{"formula": "rock salt cadmium sulfide", "case": "pressure: 3 GPa", "xc": "PBE0", "calculated band gap [eV]": 1.73, "observed": "CdS (phase not stated) at ambient pressure: band gap 2.42 eV (direct, bulk)"}
{"formula": "trigonal MgCd4ZnS6", "sg": "P3m1, #156", "case": "biaxially strained by -2.4% in the (10-10) plane", "xc": "r²SCAN", "calculated band gap [eV]": 1.88}